Crystal & Symmetry & Method & Result \\
\hline
BaSrTi₂O₆ & P4mm & PBEsol & enthalpy of formation -3.25 eV per atom \\
ScFe₃O₆ & R3 & vdW-DF-cx & hole effective mass (harmonic mean over directions) 1.462 m0; largest on-site spin moment 3.759 μ_B \\